DFT results

- TaNbCo2Ge2 (P-4m2): PET-OMat-S (machine-learned potential) highest zone-centre vibration of the computed cell 290.0 cm⁻¹